DFT results

According to r2SCAN molecular dynamics, the recoil ejection of SiCl2 from the surface of initially bare Si(100), with buckled dimers (p(2×2)), then modified (added Cl: 8.5 per nm²) (kick along the outward normal to the group SiCl2 as a whole, which has 2 Si-Si bonds to the surface and whose Si lies 3.57 Å below the highest atom, 1.18 nm² cell at 0 K) (remark: not checked against measurements) has an estimated kinetic energy of outward center-of-mass motion of escaped SiCl2 for a recoil of 6.226 eV of 0.09 eV, an estimated kinetic energy of outward center-of-mass motion of escaped SiCl2 for a recoil of 6.568 eV of 0.33 eV and an estimated kinetic energy of outward center-of-mass motion of escaped SiCl2 for a recoil of 6.929 eV of 0.70 eV.